{"compound": "La2PdZnAs2O2", "space_group": "P-4m2, No. 115", "system": "+1.6% uniaxial strain along [100]", "method": "PBEsol+DMFT", "calculated E_gap [eV]": 0.0}
{"compound": "lithium cadmium antimonide LiCdSb", "space_group": "F-43m, No. 216", "method": "B3PW91", "calculated E_gap [eV]": 1.4}